DFT results

| crystal | system | functional | remark | result |
|---|---|---|---|---|
| the gas-phase dissociative electron attachment e⁻ + TiCl4(OH2) → TiCl3(OH2)⁻ + Cl | - | PBE0-D3(BJ)//ωB97X-D3(BJ) | not checked against measurements | minimum energy thermochemically required for the reaction at 0 K 1.51 eV |
| the sublimation Ga2(C8H15N2)2(Et)4(s) → Ga2(C8H15N2)2(Et)4(g) (C8H15N2 has SMILES CCC(C)N=C1CCC[N-]1) | molecular crystal, space group P21/c, 2 formula units per primitive cell, hypothetical packing copied from the Al analogue | PBE0-D4//rev-vdW-DF2 | the same calculation in rev-vdW-DF2 missed its lab check on differences between like compounds | electronic sublimation energy (no vibrational corrections) 138.3 kJ mol⁻¹; sublimation enthalpy ΔH_sub at 298 K 135.5 kJ mol⁻¹; D4 dispersion contribution to the static sublimation energy 160.9 kJ mol⁻¹ |
| amorphous gallium zinc oxide with an atomic Ga:Zn ratio of 5:1 | H atom (neighbours Ga at 1.59 Å (which has 3 O), Ga at 1.90 Å (5 O); nearest O at 2.58 and 2.66 Å) at an O vacancy holding one H (charge 0; as H on metal; the missing O was bonded to 3 Ga; nearest metals Ga at 1.8 Å, Ga at 2.0 Å, Ga at 2.1 Å, Ga at 3.2 Å and Ga at 3.4 Å) | DFT-r2SCAN | not checked against measurements; a learned potential made the glass; it may ionize in a larger cell; this form is never the stable one in HSE06 | ¹H Fermi contact hyperfine coupling 42.8 MHz; ¹H hyperfine coupling tensor principal component (smallest in magnitude) 33.8 MHz; intermediate-magnitude principal value of the ¹H hyperfine tensor 35.9 MHz; largest-magnitude principal value of the ¹H hyperfine tensor 58.6 MHz |
| free-standing (110) slab of monoclinic (P21/c) ZrO₂ with 8 cation layers | HCl uptake: 3 per 39 Å² per face | r²SCAN+rVV10 | the same calculation in HSE06 missed its lab check; sensitive to the arrangement of H; the k-mesh can miss a band edge | ionization energy from the bulk VBM averaged over both surfaces 8.84 eV |
| amorphous multicomponent oxide with In, Ga and Zn cations in a mole ratio of 2:1:1 | O atom (bonded to 1 In, 1 Ga and 1 Zn at 1.86 to 2.10 Å), quenched structure 3, no defects | DFT-r2SCAN | such values missed their lab check; a learned potential made the glass | oxygen-17 quadrupolar coupling C_Q 5.13 MHz; η (EFG) 0.36 |
| amorphous InGaZnO₄ quenched at 270 K/ps | Ga atom (bonded to 4 O; 2.54 Å from the defect) at interstitial H (charge -1; as a hydroxyl; nearest metals Ga at 2.5 Å, Zn at 2.6 Å, Zn at 2.7 Å, In at 2.7 Å and Zn at 2.8 Å) | LAK on r²SCAN geometries | such values missed their lab check; a learned potential made the glass; it may ionize in a larger cell; metals trap two of the electrons, and in HSE06 such forms are almost never as stable as charge +1; includes a lasting rearrangement of the glass | ⁷¹Ga QCC (C_Q) 22.0 MHz |
| o-HfO₂ (Pca2₁, polar) | (011)-oriented layer strained biaxially by 0%, whole-crystal polarization flip by way of the tetragonal polymorph | DFT-r2SCAN | the same calculation in r2SCAN+rVV10 missed its lab check; real films switch at far lower fields | ideal coercive field from the steepest point of the switching energy profile, forward 18.7 MV/cm; intrinsic coercive field from the maximum slope of the switching path, backward 18.7 MV/cm |
| reaction Ir(C2H4)2(acac)(g) + 47/2 O3(g) → Ir(s) + 9 CO2(g) + 47/2 O2(g) + 15/2 H2O(g) | acac: acetylacetonate | CCSD(T) with measured sublimation enthalpies | - | enthalpy change of the reaction at 298 K -88.09 eV |
| short-circuited RuO₂(100)/Hf₀.₅Zr₀.₅O₂(001)/RuO₂(100) capacitor with a polar Pca2_1 film and O-terminated electrodes | 8 cation planes thick, ordered alloy, rutile RuO2 strained to fit the film, abrupt single-domain model, polarization counted from cubic fluorite, polarized from bottom to top, with one O moved from the film's outermost layer into the electrode at the bottom interface, one per 79 Å², neutral cell | r²SCAN+rVV10 | not checked against measurements; the film became distorted at an interface | defect-induced Bader electron gain of the bottom electrode's own atoms -0.01; number of electrons accepted from the defect by the atoms of the top electrode itself, from Bader charge analysis 0.12; Bader charge of the moved O -0.65 e; depth of the moved O past the electrode's first metal plane 1.97 Å |
| fluorinated (0001)-oriented alpha-phase Al₂O₃, fluorine areal density 10.2×10¹⁴ cm⁻² | reaction AlBr3* → Al vacancy + AlBr3(g) at a top Al atom (originally bonded to 3 F and 3 O), restructured surface, 1.37 nm² supercell | rev-vdW-DF2//r²SCAN+rVV10 | not checked against measurements; a state may be metastable; the starting site has a lower form; the surface has many rebuilt forms, and lower ones may exist | energy required for desorption of the etch product 3.72 eV |
| wurtzite ZnO with 66.7% Mg on the cation sublattice | film orientation (0001), -3% biaxial strain, single quasi-random Mg₃₂Zn₁₆O₄₈ supercell, mono-domain | DFT (LDA) | the same calculation in r2SCAN+rVV10 missed its lab check | piezoelectric strain coefficient d33,f of a clamped thin film, normal to the film plane 4.82 pm/V |
| hydroxylated wurtzite ZnO(0001) surface at a bridging OH coverage of 5.6 nm⁻² | band of the symmetric C-H stretch of CH3 bonded to Si (3 modes per cell) at the reacting site after the step O-H* + SiMe3(NMe2) → O-SiMe3* + HNMe2, slab model with a cell area of 1.1 nm² | r²SCAN+rVV10 | such values missed their lab check in r2SCAN+rVV10; the slab has an unscreened polarization field; the product may have lower forms | minimum harmonic wavenumber among the band's modes 2982 cm-1; harmonic frequency ω of the band's highest-frequency mode 3004 cm-1 |
| an O vacancy near the interface of amorphous Al2O3 on amorphous InGa3Zn2O8 | 1.2 Å into the amorphous Al2O3 from interface 1, total charge +2, reaction: H in the O vacancy + H on a nearby anion → the vacancy + H2 | r²SCAN + harmonic transition-state theory | one path at one site in one model; may include a change elsewhere in the stack; only H's modes are counted; no tunnelling; not checked against measurements | H/D KIE for the forward step at 125 °C 3.9; H/D KIE for the forward step at 400 °C 2.3; kH/kD for the reverse reaction at 125 °C 2.4; kH/kD for the reverse reaction at 400 °C 2.0 |
| gaseous SiH2(OSiMe3) | name: dihydrido(trimethylsiloxo)silicon | ωB97M-V//ωB97X-D3(BJ) | - | silicon 3p content of the orbital containing the added electron in the relaxed negative ion 64 %; silicon 3s content of the orbital containing the added electron in the relaxed negative ion 20 %; hydrogen 1s content of the orbital containing the added electron in the relaxed negative ion 10 %; oxygen 2p content of the orbital containing the added electron in the relaxed negative ion 4 %; r.m.s. radius of the attached electron's orbital in the geometry-optimised anion 1.8 Å |
| α-quartz SiO₂ | Nb incorporated on the Si sublattice (NbSi), most stable configuration of each charge state | DFT-HSE06 | the supercell may bias an open shell's anisotropy; not checked against measurements | slope of defect formation energy vs. (001) biaxial tensile strain, charge state -1, Fermi level at VBM -81 meV/%; dE_f/dε for uniaxial stress ∥ [100] (ε > 0 in tension, q = -1, EF = E_VBM, min. over orientations) -54 meV/%; strain coefficient of the formation energy (tension positive) for uniaxial loading along [100] with free lateral relaxation, most positive over orientations, charge -1, Fermi level at EV -9 meV/% |
| single gas-phase pair of neutral Si and Kr atoms | lowest potential curve found, separated-atom asymptote set to zero | scalar-relativistic MP2 | not checked against measurements | interatomic potential at 1.1 Å 74.39 eV; interatomic potential at 1.2 Å 51.15 eV; interatomic potential at 1.3 Å 34.86 eV; interatomic potential at 1.4 Å 23.66 eV; interatomic potential at 1.5 Å 16.05 eV; interatomic potential at 1.6 Å 10.90 eV |